- amorphous InGaZnO4 of low density (5.24 g/cm³), O atom (bonded to 2 Ga and 1 Zn at 1.83 to 2.06 Å), defect-free, quenched sample 4: HSE06 on r2SCAN geometries (remark: such values missed their lab check; a learned potential made the glass) ¹⁷O NMR quadrupolar coupling parameter C_Q 4.53 MHz